| formula | symmetry | system | theory | volume [Å³/atom] |
|---|---|---|---|---|
| orthorhombic Hf2ZrNbO8 | #25 | +2% biaxial strain in the (001) plane | PBE | 11.5 |
| monoclinic GeSi3O8 | #5 | -0.5% biaxial strain in the (001) plane | MACE-MPA-0 (machine-learned potential) | 15.5 |
| trigonal Pb2GeS3 | #164 | +1.2% biaxial strain in the (0001) plane | SevenNet-l3i5 (machine-learned potential) | 25.0 |
| PtCuAl3 | P3m1 | +2% biaxial strain in the (0001) plane | r2SCAN | 15.9 |